DFT results

An O atom (bonded to 1 In, 2 Ga and 1 Zn; 3.07 Å from the defect) at interstitial H (charge -1; as a hydroxyl; nearest metals Zn at 2.5 Å, In at 2.7 Å, In at 2.9 Å, Zn at 3.0 Å and In at 3.4 Å) in underdense amorphous InGaZnO4 of density 5.24 g/cm³ was studied in LAK on r2SCAN geometries (remark: such values missed their lab check; a learned potential made the glass; the structure isn't a minimum in HSE06; it may ionize in a larger cell; metals trap two of the electrons, and in HSE06 such forms are almost never as stable as charge +1; the sign means little, as η is near 1), where its C_Q (e²qQ/h) of ¹⁷O equals 2.84 MHz.